Calculated properties

Formula & Symmetry & Functional & Result \\
\hline
RuAlSrO$_6$ & P312 & r2SCAN & rms displacement at 298 K (Sr, c) 0.081 Å; rms displacement at 298 K (Sr, perpendicular to c) 0.112 Å; rms displacement at 298 K (Al, c) 0.097 Å; rms displacement at 298 K (Al, perpendicular to c) 0.077 Å; rms displacement at 298 K (Ru, c) 0.087 Å; rms displacement at 298 K (Ru, perpendicular to c) 0.070 Å \\
Mn$_3$Sr$_2$As$_2$O$_2$ & I4/mmm & r2SCAN + spin-orbit coupling & magnetic anisotropy constant 0.23 MJ/m³; magnetic anisotropy energy 0.078 meV per magnetic atom \\